{"compound": "ScNbFe4", "space_group": "F-43m", "method": "r²SCAN", "minimum optical phonon frequency ω_min at the Γ point (imaginary modes negative) [cm^-1]": 160.4}
{"compound": "rhombohedral Ge3Si2", "space_group": "R-3m", "system": "+4.5% isotropic strain within the (0001) plane", "method": "r²SCAN", "elastic strain energy [meV per atom]": 49.61, "mean in-plane stress σ∥ (positive = tensile) [GPa]": 7.431}
{"compound": "monoclinic NiPd5Ag2", "space_group": "P2/m", "method": "HSE06", "ΔHf [eV per atom]": -0.16}
{"compound": "rhombohedral Sc2ZnAl3", "space_group": "R-3m", "system": "+1.5% biaxial strain parallel to (0001), zero out-of-plane strain", "method": "AM05", "density of states within about 0.2 eV of the Fermi energy [states/eV per atom]": 0.739, "elastic strain energy [meV per atom]": 5.377, "mean in-plane stress σ∥ (positive = tensile) [GPa]": 3.280}